Simulation summary

Ho₄SiTe₃ [Cmmm, #65]; r2SCAN+rVV10; K0 70 GPa